Simulation summary

As$_{2}$HfMg (11$\bar{2}$0) (R$\bar{3}$m, #166) (7.6 Å film) was studied in PBEsol, where its ionization potential equals 4.52 eV.
AlAs$_{2}$In (11$\bar{2}$0) (P3m1, #156) (12.4 Å film) was studied in HLE16, where its ionization potential equals 6.29 eV.